DFT results

Ca6SeTe4S (C2/m) by DFT (PBEsol) -> formation enthalpy -1.8 eV per atom
YScAsTe (Cm) by HSE06 hybrid DFT -> formation enthalpy -1.6 eV per atom
intermetallic Ti3AuAl2 (Cmmm), (010)-oriented surface, 11.7 Å film by HSE06 hybrid DFT -> D(E) averaged from about 0.2 eV below to about 0.2 eV above E_F 0.789 states/eV per atom
β-magnesium silver antimonide by DFT-LDA -> D(E) averaged from about 0.4 eV below to about 0.4 eV above E_F 0.192 states/eV per atom
intermetallic Pt4AuCu (P4/mmm), (110)-oriented surface, 5.9 Å film by DFT (PBEsol) -> D(E) averaged from about 0.2 eV below to about 0.2 eV above E_F 1.268 states/eV per atom
CaMg2Pd9 (P4/mmm), neutral Pd vacancy (site 1 of 4), 24-atom cell, from the pure elements by DFT (PBEsol) -> energy of formation 1.1 eV
Cd2SnGeAs4 (I-4) by PBEsol+D3(BJ) -> calculated ε(lowest unoccupied) − ε(highest occupied) 0.120 eV
scandium nickel phosphide ScNi2P2 (P-3m1), Ta_Sc defect, 1 in 6 by AM05 -> D(E) averaged from about 0.4 eV below to about 0.4 eV above E_F 0.689 states/eV per atom
plutonium(II) hydride (PuH2) (Fm-3m), C_i⁰ defect, 24-atom cell by MVS (remark: not the ground state) -> D(E) averaged from about 0.4 eV below to about 0.4 eV above E_F 0.814 states/eV per atom, spin polarization near E_F 75.18 %, total spin magnetic moment of the cell 38.19 μB, largest atomic spin magnetic moment 4.883 μB
Ga4N3P (Pmn21) by HSE06 hybrid DFT -> calculated maximum gap around the Fermi energy 2.442 eV, calculated ε(lowest unoccupied) − ε(highest occupied) 2.442 eV
intermetallic Zr2AgZn6 (P6/mmm), (11-20)-oriented surface, 7.6 Å film by SevenNet-0 (machine-learned potential) -> surface energy σ 1.2 J m-2
IrIn2 (Fm-3m), (110) surface, 6.7 Å film by DFT (PBEsol) -> work function 4.5 eV
Sc2SiSe (Cmcm), (001) surface, 3.7 Å film by DFT (PBEsol) -> surface energy σ 1.3 J m-2
intermetallic TaW3, (010)-cut slab, about 9 Å thick ({110} on the underlying cubic axes), with Ti for the outermost Ta by DFT (PBEsol) -> work function 4.8 eV
WRhPtNi (I-4m2), (100) surface, 5.7 Å film by vdW-DF -> work function 4.7 eV
AuAg2In (I4/mmm), neutral Au vacancy, 36-atom cell by HLE17 -> D(E) averaged from about 0.4 eV below to about 0.4 eV above E_F 0.295 states/eV per atom
argentic fluoride (AgF2) (I4/mcm), (101)-oriented surface, 6.1 Å film by r2SCAN+SOC -> surface energy σ 0.3 J m-2
TiNb2Mo (Fm-3m), Sn substituting for Nb, 1 in 32 by r2SCAN meta-GGA -> ΔE_sub -0.9 eV
Ti5Co4Pd (P4/mmm), neutral Co vacancy (site 1 of 2), 40-atom cell by r2SCAN meta-GGA -> spin polarization near E_F 41.31 %, largest atomic spin magnetic moment 1.293 μB
NaSnF2Br (P21/m) by DFT-LDA -> mean atomic volume 19 Å³/atom
chromium gallium fluoride CrGaF4 (C2/c), Ge_Ga defect, 1 in 6 by DFT (PBEsol) -> ΔE_sub 0.7 eV
intermetallic SrPt3Ga4 (P4/mmm) by r2SCAN meta-GGA -> D(E) averaged from about 0.4 eV below to about 0.4 eV above E_F 0.402 states/eV per atom
potassium vanadium chloride KVCl6 (F-43m) by HSE06 hybrid DFT -> calculated maximum gap around the Fermi energy 1.840 eV, calculated ε(lowest unoccupied) − ε(highest occupied) 1.840 eV
LaAg2Sn (P63/mmc), (11-20) surface, 11.9 Å film by SOGGA (remark: doubtful: it includes the strain energy of another functional's geometry) -> surface energy σ 1.1 J m-2